Within hybrid DFT (HSE06), interstitial hydrogen near the interface between amorphous SiO₂ and amorphous InGaZnO₄ in model 2 (host a-InGaZnO₄, depth from interface 2: 0.8 Å, bonded neighbors: 1 O at q = +1, 1 Ga and 1 In at q = -1) (remark: one site in one model) is found to have a net spin moment (charge state +1) of 0.00 μB, a length of the H atom's shortest bond, to O (charge state +1) of 0.965 Å and an intrinsic atomic orbital (IAO) charge of the H atom (charge state +1) of 0.40 e.
an N dangling bond (backed by two Si) with added H near the interface of SiO2 on Si3N4 (0.4 Å into the amorphous Si3N4 from interface 1) was studied in hybrid DFT (HSE06) (remark: one site in one model), where its net spin moment (charge state 0) equals 0.00 μB.
the B_Si–H complex near the Si(001)/SiO₂ interface (d_int = 3.7 Å (in Si, from interface #1)) was studied in hybrid DFT (HSE06) (remark: one site in one model), where its net spin moment (charge state 0) equals 0.00 μB.
O vacancy with added S near the amorphous Al₂O₃/amorphous InGaZnO₄ interface (within non-crystalline InGaZnO₄, 0.7 Å from interface no. 2) was studied in hybrid DFT (HSE06) (remark: one site in one model), where its net spin moment (charge state +1) equals 1 μB, its length of the S atom's shortest bond, to Al (charge state +1) equals 2.282 Å, its intrinsic atomic orbital (IAO) charge of the S atom (charge state +1) equals -0.18 e and its largest Hirshfeld spin of one atom, on S (charge state +1) equals 0.44 μB.
Within hybrid DFT (HSE06), an O vacancy with added 2 F near the interface of orthorhombic Hf0.5Zr0.5O2(100) on amorphous SiO2 (0.7 Å beyond interface 1, inside orthorhombic Hf₀.₅Zr₀.₅O₂) (remark: one site in one model) is found to have a net spin moment (charge state 0) of 0.00 μB.
Within hybrid DFT (HSE06), a single selenium vacancy in a freestanding 2H-WSe₂ monolayer at a biaxial tensile strain of 4% (remark: may be a broken-symmetry spin state; such sites, shapes and spins missed their lab check) is found to have a net spin moment (charge -1) of 1 μB.
an O vacancy with added N near the interface of amorphous Al2O3 on amorphous InGaZn4O7 (0.7 Å into the amorphous Al2O3 from interface 1) was studied in hybrid DFT (HSE06) (remark: one site in one model), where its net spin moment (charge state +1) equals 0.00 μB, its length of the N atom's shortest bond, to O (charge state +1) equals 1.571 Å and its intrinsic atomic orbital (IAO) charge of the N atom (charge state +1) equals -0.73 e.
interstitial H near the Si(001)/Si₃N₄ interface (0.2 Å from interface 2 into the Si, q = +1: bonded to 1 N, q = -1: bonded to 1 Si) was studied in hybrid DFT (HSE06) (remark: one site in one model), where its net spin moment (charge state 0) equals 1 μB, its length of the H atom's shortest bond, to Si (charge state 0) equals 1.479 Å, its intrinsic atomic orbital (IAO) charge of the H atom (charge state 0) equals -0.15 e and its largest Hirshfeld spin of one atom, on N (charge state 0) equals 0.48 μB.